Formula & Space group & System & Functional & Remark & Vacuum work function [eV] \\
\hline
WRuO4 & - & thin (010)-oriented layer, about 14 Å thick ({110} on the underlying tetragonal axes), with Se for the outermost O & r2SCAN+SOC & - & 4.8 \\
Ca2CuO2Cl2(1 0 0) surface & I4/mmm & 3.8 Å film & GGA-PBE & - & 5.4 \\
NiCuAl2 & P4/mmm & (110) surface, 8.2 Å film & GGA-PBE & - & 4.7 \\
Ge4P2BrCl & - & Te replacing Cl in a sheet, 1 in 4 & PW91 & doubtful & 5.4 \\
Hf4S3Te4Se & - & isolated sheet & GGA-PBEsol & - & 5.0 \\
RuIr & - & thin (110)-oriented layer, about 8 Å thick ({100} on the underlying cubic axes) & GGA-PBE & - & 5.0 \\
cubic Na3Bi(1 1 0) surface & - & 16.1 Å film & DFT-LDA & - & 3.0 \\
AgAl5(1 0 0) surface & C2/m & 14.0 Å film & optB86b-vdW & - & 4.2 \\